First-principles data

[optB88-vdW] NbSSe [No. 160], isolated sheet, 2L (remark: doubtful): work function = 5.9 eV
[GGA-PBEsol] C49 Si2Ti(001) [No. 63], 7.2 Å slab: density of states within about 0.2 eV of the Fermi level = 0.464 states/eV per atom
[MACE-MPA-0 (machine-learned potential)] RbFe2Bi2 intermetallic [No. 139], (101) surface plane, 3.5 Å slab: surface energy = 0.5 J/m2
[WC] nickel boride Ni2B [No. 140]: density of states within about 0.2 eV of the Fermi level = 0.606 states/eV per atom